{"formula": "cleavage of the Ge–Si bond by aqueous HF2⁻ in the Ge(GeH3)(SiH3)(OH)-SiH3 cluster model of SiGe", "case": "3 further explicit waters, etchant at 1 mol/L, direct path with no adduct", "xc": "ωB97M-V/C-PCM//B3LYP-D4", "remark": "this method missed its lab check; the change with temperature is unreliable; rough, as its top isn't a saddle; ωB97M-V's barriers for Ge and SiGe are far above those from measured etch rates", "log10 of the per-bond transition state theory rate in s⁻¹ at 80 °C in 1 M etchant": -10.7}
{"formula": "Si–Si bond breaking by HCl attack on SiH(SiH3)2-SiH3 in water (cluster model for Si)", "case": "3 further explicit waters, etchant at 1 mol/L, its parts already together, direct path with no adduct", "xc": "r2SCAN-D4/SMD//B3LYP-D4", "remark": "this method missed its lab check; the change with temperature is unreliable", "base-10 logarithm of the per-bond Eyring rate in s⁻¹ at 80 °C and a pre-associated etchant concentration of 1 mol L⁻¹": -9.7}
{"formula": "Si(SiH3)(OH)2-H + H2O2 reaction (aqueous Si-H oxidation, cluster model of Si)", "case": "3 further explicit waters, etchant at 1 mol/L, multistep oxidation", "xc": "r2SCAN-D4/SMD//B3LYP-D4", "remark": "this method missed its lab check; the change with temperature is unreliable", "log10 of the per-bond transition state theory rate in s⁻¹ at 80 °C in 1 M etchant": 2.1}
{"formula": "aqueous reaction of HF with Si(OH)3–NHSiH3 (a molecular model of silicon nitride) to cleave the Si–N linkage", "case": "3 further explicit waters, etchant at 1 mol/L, associative path", "xc": "PBE0-D3(BJ)/SMD//B3LYP-D4", "remark": "this method missed its lab check; the change with temperature is unreliable; ωB97M-V's Si-N barriers are far below those from measured etch rates", "log10 of the per-bond transition state theory rate in s⁻¹ at 80 °C in 1 M etchant": 4.0}
{"formula": "Si–Si bond scission by HF2⁻ in water for the silicon model cluster Si(SiH3)2(OH)–SiH3", "case": "2 further explicit waters, etchant at 1 mol/L, associative path", "xc": "ωB97M-V/C-PCM//B3LYP-D4", "remark": "this method missed its lab check; the change with temperature is unreliable", "log10 of the per-bond transition state theory rate in s⁻¹ at 80 °C in 1 M etchant": 1.1}
{"formula": "the aqueous cleavage of the Si-O bond of Si(OH)3-OSi(OH)3 (a cluster model of SiO2) by F⁻", "case": "no further explicit waters, etchant at 1 mol/L, associative path", "xc": "ωB97M-V/C-PCM//B3LYP-D4", "remark": "this method missed its lab check; the change with temperature is unreliable; with so few waters the separated reactants lie too high, so the etchant seems too reactive", "log10 of the per-bond transition state theory rate in s⁻¹ at 80 °C in 1 M etchant": 6.7}
{"formula": "the aqueous cleavage of the Ti-N bond of Ti(OH)3-NH2 (a cluster model of the oxidised surface of a nitride of Ti) by HF with H3O⁺", "case": "3 further explicit waters, etchant at 1 mol/L, its parts already together, a path on which the metal first binds the new group", "xc": "PBE0-D3(BJ)/SMD//B3LYP-D4", "remark": "this method missed its lab check; the change with temperature is unreliable; the metal has fewer neighbors than in many solids, so may react far more easily than its film; the metal may hold too few waters; ωB97M-V's barriers on metals are below measured ones", "base-10 logarithm of the per-bond Eyring rate in s⁻¹ at 80 °C and a pre-associated etchant concentration of 1 mol L⁻¹": 6.9}
{"formula": "Y-O bond breaking by acid hydrolysis (H3O⁺, aqueous) in the YCl2(H2O)-OY(OH)2(H2O) cluster model of Y2O3", "case": "3 further explicit waters, etchant at 1 mol/L, hydrolysis", "xc": "LC-ωPBE-D3(BJ)/SMD//B3LYP-D4", "remark": "this method missed its lab check; the change with temperature is unreliable; the metal has fewer neighbors than in many solids, so may react far more easily than its film; the metal may hold too few waters; ωB97M-V's barriers on metals are below measured ones; forms with a further bridge, which can be much lower, were left out", "log10 of the per-bond transition state theory rate in s⁻¹ at 80 °C in 1 M etchant": 4.4, "log10 of the per-bond transition state theory rate in s⁻¹ at 160 °C in 1 M etchant": 5.7}
{"formula": "Ge(SiH3)(OH)2-SiH3 + H2O2 reaction in water (Ge–Si bond oxidation, cluster model of SiGe)", "case": "6 further explicit waters, etchant at 1 mol/L, multistep oxidation", "xc": "r2SCAN-D4/SMD//B3LYP-D4", "remark": "this method missed its lab check; the change with temperature is unreliable; ωB97M-V's barriers for Ge and SiGe are far above those from measured etch rates", "log10 of the per-bond transition state theory rate in s⁻¹ at 80 °C in 1 M etchant": 1.9}
{"formula": "cleavage of the Si–O bond by aqueous OH⁻ in the SiF3-OSi(OSiH3)3 cluster model of SiO2", "case": "3 further explicit waters, etchant at 1 mol/L, associative path", "xc": "r2SCAN-D4/SMD//B3LYP-D4", "remark": "this method missed its lab check; the change with temperature is unreliable", "log10 of the per-bond transition state theory rate in s⁻¹ at 80 °C in 1 M etchant": 4.2}
{"formula": "H3PO4-assisted hydrolysis of the Si–N bond in the SiCN cluster model Si(NH2)3-NHCH3 in aqueous solution", "case": "3 further explicit waters, etchant at 1 mol/L, associative path", "xc": "ωB97M-V/C-PCM//B3LYP-D4", "remark": "this method missed its lab check; the change with temperature is unreliable; probably overstates the barrier, as another protonated group would leave first; another path, with a much lower barrier, may be taken instead; ωB97M-V's Si-N barriers are far below those from measured etch rates", "log10 of the per-bond transition state theory rate in s⁻¹ at 80 °C in 1 M etchant": 7.3, "log10 of the per-bond transition state theory rate in s⁻¹ at 160 °C in 1 M etchant": 7.9}
{"formula": "the aqueous cleavage of the Si-O bond of Si(NH2)3-OSiH3 (a cluster model of silicon oxynitride) by H3PO4", "case": "3 further explicit waters, etchant at 1 mol/L, associative path", "xc": "r2SCAN-D4/SMD//B3LYP-D4", "remark": "this method missed its lab check; the change with temperature is unreliable; probably overstates the barrier, as another protonated group would leave first", "log10 of the per-bond transition state theory rate in s⁻¹ at 80 °C in 1 M etchant": -3.8, "log10 of the per-bond transition state theory rate in s⁻¹ at 160 °C in 1 M etchant": -0.8}